Simulation summary

* EuNb6Cl18 (R-3): r2SCAN+rVV10 site moments (Nb) 0.03 μB
* Ti2Fe2Rh2InGa (P-4m2): DFT (r2SCAN) mean spins with what they induce (Fe) 2.12 μB
* F7IrLa (P2_1/c, #14): DFT (r2SCAN) nearest neighbours (Ir–F) 1.92 Å, nearest neighbours (La–F) 2.31 Å
* AlAu4Ga2Y (R-3m, #166): DFT (r2SCAN) interband ε2 (3 eV) 14, interband ε2 (5 eV) 5.2